Calculated properties

crystal & case & theory & remark & result \\
\hline
interstitial H near the HfO2/In-terminated InAs(001) interface & 1.8 Å into the InAs from interface 1, the upper cation-terminated (001) face of InAs against HfO2, bonded to 1 O at charge +1, bonded to 1 In at charge -1 & TASK & one site in one model; a metastable level in HSE06; the same calculation in HSE06 missed its lab check & (0/-1) charge transition level above the VBM of InAs 0.14 eV \\
missing As atom with added F near the Al2O3-on-In-terminated-InAs(001) interface & 2.0 Å into the InAs from interface 1, its upper cation-terminated (001) face against Al2O3 & HISS & one site in one model; one charge is only metastable; includes a wider rearrangement of the stack; its depth differs with its charge; the same calculation in HSE06 missed its lab check & (+2/+1) charge transition level above the VBM of InAs 0.83 eV; (+2/0) charge transition level above the VBM of InAs 0.80 eV; (+1/0) charge transition level above the VBM of InAs 0.78 eV \\